When Hg2CuBSeS3 (space group P1) is calculated with DFT (PBEsol), the cell volume per atom is 19.6 Å^3/atom.
We ran DFT (PBEsol) on Zn4Mg4Co (space group P-6) (remark: doubtful: the cell and its end members may not have kept one structure) and found that its mixing energy relative to CoZn8 and CoMg8 in the P-62m structure is -7.733 meV per atom.
When a neutral Te-site vacancy in PbTe2 (space group Pa-3) (24-atom cell, Pb-rich) is calculated with MACE-MPA-0 (machine-learned potential), the E_form is 0.31 eV.
We ran evGW@r2SCAN on neutral interstitial Cr in Cr2ScRbO8 (space group C2/m) (36-atom cell) (remark: doubtful) and found that its calculated largest E_g near the Fermi energy is 2.688 eV.
When ZnSrOTe (space group P63mc) is calculated with DFT (PBEsol), the elastic constant C13 is 27.28 GPa, the elastic constant C33 is 72.55 GPa, the elastic constant C44 is 22.98 GPa, the Poisson's ratio (Hill) is 0.285, the v_L (polycrystal) is 3.996 km/s and the S-wave velocity of the polycrystalline material is 2.192 km/s.
We ran hybrid DFT (HSE06) on S substituting for N in WTiN (space group I41md) (1 in 10) and found that its substitutional energy is 2.79 eV.
When Ba substituting for Sr (8-fold site) in Sr6Zn5Al (space group Cmmm) (16.7% Ba) is calculated with DFT (PBEsol), the density of states N(E) averaged over approximately E_F ± 0.4 eV is 0.686 states/eV per atom.
We ran DFT (r2SCAN) on Pb substituting for Cu in GaInCuAgSe4 (space group I-4) (1 in 4) and found that its substitutional energy is 1.26 eV.
When In3Al2As4Sb (space group Imm2) is calculated with r2SCAN+D3(BJ), the cell volume per atom is 27.0 Å^3/atom.
We ran vdW-DF on Mg8Si3Ge (space group Pm-3m) and found that its mixing energy relative to Mg2Ge and Mg2Si in the Fm-3m structure is 0.211 meV per atom.
We ran MACE-MPA-0 (machine-learned potential) on IrCo3Ag4Te8 (space group R-3m) and found that its compression modulus is 59 GPa.
When VReMoO8 (space group P3m1) is calculated with r2SCAN+rVV10, the enthalpy of formation is -2.06 eV per atom.
When a (11-20)-oriented AlGa3P2Sb2 surface (space group R3m) (10.2 Å film) is calculated with DFT (PBEsol), the EA is 4.37 eV.
When a (001)-oriented Y3Se2S2 surface (space group C2/m) (20.4 Å film) is calculated with DFT (PBEsol), the electron work function is 4.03 eV.
We ran optB88-vdW on a neutral Cu-on-Y antisite defect in Cu4YMg (space group F-43m) (24-atom cell) and found that its density of states N(E) averaged over approximately E_F ± 0.4 eV is 0.468 states/eV per atom.
When Ni6AuCu2Sn3 (space group I4/mmm) is calculated with DFT (PBEsol), the density of states N(E) averaged over approximately E_F ± 0.4 eV is 0.564 states/eV per atom.